Q: What does DFT (r2SCAN) give for monoclinic Ca2Pb3O8 in C2/m, #12?
A: The lowest Γ-point phonon frequency excluding acoustic modes (imaginary reported as negative) is 73.99 cm-1, the mean electronic dielectric constant ε∞ is 4.246 and the orientationally averaged refractive index in the long-wavelength limit is 2.061.